Calculated properties

PdCu$_2$ (space group No. 227) by LDA+SOC => average DOS within approximately ±0.2 eV of the Fermi level 0.342 states/eV per atom
KBa$_2$InBr$_6$ (space group No. 146) by PBEsol => E$_f$ -1.89 eV per atom
LiTaN2 (space group I-42d) by PBEsol => lowest zone-center optical phonon frequency (negative if imaginary) 174.4 cm⁻¹, mean clamped-ion dielectric constant 6.291, directionally averaged long-wavelength refractive index 2.508, Δn (n$_e$ − n$_o$) 0.279
Ta$_3$Ru (space group No. 223), on the lattice of Mo3Ru by HSEsol+SOC => computed band gap 0.00 eV
CoPb$_2$ (space group No. 140) by HSE06 => average DOS within approximately ±0.2 eV of the Fermi level 0.408 states/eV per atom, elastic stiffness constant C$_{11}$ 158.2 GPa, elastic stiffness constant C$_{12}$ 49.94 GPa, elastic stiffness constant C$_{13}$ 46.37 GPa, elastic stiffness constant C$_{33}$ 150.3 GPa, elastic stiffness constant C$_{44}$ -3.52 GPa
ordered Cd$_{0.5}$Zn$_{0.5}$Se$_{0.5}$Te$_{0.5}$ (space group No. 160) by PBEsol => mean atomic volume 28.1 Å³/atom
Hf$_3$SiC (space group No. 221) by r2SCAN => lowest zone-center optical phonon frequency (negative if imaginary) -70.61 cm⁻¹
NbRuCu4 (space group F-43m) by LDA => average DOS within approximately ±0.2 eV of the Fermi level 0.572 states/eV per atom
Al$_3$P$_2$As (space group No. 156) by PET-OMat-S (machine-learned potential) => lowest zone-center optical phonon frequency (negative if imaginary) 74.93 cm⁻¹, Tr(κ$_L$)/3 at 300 K 47.29 W/(m K), lattice contribution to the thermal conductivity normal to the c axis at 300 K 54.33 W/(m K), c-axis lattice thermal conductivity at 300 K 33.19 W/(m K), isotropic average of the lattice thermal conductivity tensor at 300 K in the absence of isotopic disorder 47.29 W/(m K)
ZnGa$_2$GeN$_4$ (space group No. 121) by PBEsol => static relative permittivity 10.6
Cs$_2$CaTeS (space group No. 46) by PBEsol => electron effective mass m* 0.31 m0
SnReS$_2$Se$_2$ (space group No. 187) by LDA => lowest zone-center optical phonon frequency (negative if imaginary) 36.00 cm⁻¹